Computed values

With DFT-PBE, we obtain for Sr2HfRuO6 (space group P4/mmm) (+1.5% biaxial strain in the (110) plane) a magnetization M of 0.20 Bohr magnetons per atom.
Calculations on LaFe4Sb12 (space group Im-3) with optB86b-vdW yield a magnetization M of 0.06 Bohr magnetons per atom.